Formula & Space group & Method & Maximum atomic magnetic moment μ$_{max}$ [μ_B] & J$_{s}$ [T] & Energetic preference for ferromagnetism over the lowest-lying alternative ordering [meV per magnetic atom] \\
\hline
TaEuBa$_{2}$O$_{6}$ & R$\bar{3}$ & r²SCAN & 5.92 & 0.45 & 2 \\